a-InGaZnO4, 15 O atoms (those within 4 Å of the defect) at an O vacancy holding one H (charge -1; as H on metal; the missing O was bonded to 1 In, 1 Ga and 2 Zn; nearest metals Ga at 2.0 Å, In at 2.1 Å, Zn at 2.3 Å, Zn at 2.4 Å and In at 3.6 Å); DFT-r2SCAN (remark: not checked against measurements; a learned potential made the glass; it may ionize in a larger cell; metals trap two of the electrons, and in HSE06 such forms are almost never as stable as charge +1; without the cell's charged background, about 0.2 eV higher per unit of positive charge); average O 1s XPS binding-energy shift (initial-state approximation, referenced to the same atoms without the defect) -0.12 eV